Calculated properties

LC-ωPBE-D3(BJ)/SMD//B3LYP-D4 with no outer waters gives the aqueous conversion of [Zn(NO3)(OH)(H2O)3] (distorted octahedral, singlet, ligand bound by 2 O) to [Zn(NO3)(OH)(H2O)4] (octahedral, singlet, ligand bound by 1 O) (balanced by liquid water; ligand, in any protonation state: nitrate) (remark: not checked against measurements) a standard Gibbs energy change (ΔG°, 25 °C) of 13.4 kJ mol⁻¹.